cubic InP (F-43m), C<sub>i</sub> center, 1×10^20 uncharged defects per cm³, each with 2 unpaired electrons
functional: PBEsol (partly with r2SCAN force constants) + T-matrix and Boltzmann transport
remark: the same calculation in r2SCAN missed its lab check; leaves out scattering by the defect's spin or reorientation
lattice thermal conductivity at 200 K: 27.0 W/(m K)
lattice thermal conductivity at 400 K: 15.1 W/(m K)
lattice thermal conductivity at 600 K: 10.4 W/(m K)

cubic BAs (F-43m), Ti<sub>B</sub> center, minimum-energy configuration at every charge state
functional: DFT-r2SCAN
remark: not checked against measurements
relaxation volume (charge -1, Fermi level at the valence band top): 20.5 Å³
relaxation volume (charge -1, Fermi level at the conduction band bottom): 21.7 Å³
slope of the formation energy with tensile biaxial strain in the (001) plane (charge -1, Fermi level at the valence band top): -278 meV/%
slope of the formation energy with tensile strain under uniaxial stress along [110] (charge -1, Fermi level at the valence band top): -137 meV/%

Nb (Im-3m), nearest-neighbor N<sub>i</sub>–Va<sub>Nb</sub> pair
functional: RPBE
remark: not checked against measurements
formation energy relative to that of N's most stable site: 2.41 eV

AlAs (F-43m), Mg on Al's site at the Al core of the 90° Shockley partial, Burgers vector 1/6⟨112⟩, line along ⟨110⟩, glide plane (111), core structure: glide set, with the double-period reconstruction, one defect per 16.1 Å of line
functional: HSE06 on r2SCAN geometries
remark: not checked against measurements
most stable charge state (at the core, Fermi level at mid-gap): 1 e
most stable charge state (in the bulk, Fermi level at mid-gap): -1 e

antipolar orthorhombic (Pbca) Hf<sub>0.5</sub>Zr<sub>0.5</sub>O<sub>2</sub> doped with 3.12 cat.% Be, charge-compensated by oxygen vacancies on 1.56% of the O sites, lattice-matched to the polar phase's (111) plane under +2% biaxial strain, own minimum-energy orientation, cation disorder from a single Zr<sub>16</sub>Hf<sub>15</sub>BeO<sub>63</sub> SQS
functional: r2SCAN+rVV10
volume per cation site: 34.29 Å³
mean in-plane stress (positive if tensile): 8.4 GPa

clean bixbyite Y<sub>2</sub>O<sub>3</sub>(111) surface, C atom (in C2H5O; bonded to 2 H, O and C) of reacted EtOH (split into C2H5O (on Y) and H (on O)), surface coverage 0.52 nm⁻²
functional: PBEsol ΔSCF on r2SCAN+rVV10 geometries
remark: not checked against measurements; other products may be lower
core-level C 1s binding-energy shift (relative to C bonded to 2 H, O and C in gaseous EtOH): -1.12 eV

clean (0001) surface of cobalt, surface Co atom (bonded to H and 9 Co, and to N of the adsorbate; 0.2 Å above the adsorbate-free surface's top heavy atom) beside the adsorbed product of the step NMe2* → MeN=CH2* + H* (earlier: NMe2 is adsorbed alone), surface coverage 1.19 nm⁻²
functional: PBEsol ΔSCF on r2SCAN+rVV10 geometries
remark: its lab check passed, but had no case like this; its calibration, in a metal, may not carry over; the product may have lower forms; about the mean of a spin-split line
core-level Co 2p3/2 binding energy (from the Fermi level, calibrated to one measured line): 778.27 eV

Br-substituted cubic ZnS (F-43m) ([Br] = 1.6×10²¹ cm⁻³, 6.25% of S sites), periodic dopants in charge state q = 0, undoped lattice parameters from r2SCAN, w/o SOC
functional: TASK on r2SCAN geometries
remark: the same calculation in HSE06 missed its lab check
calculated change in the band gap on doping (between the host-like band edges): -0.121 eV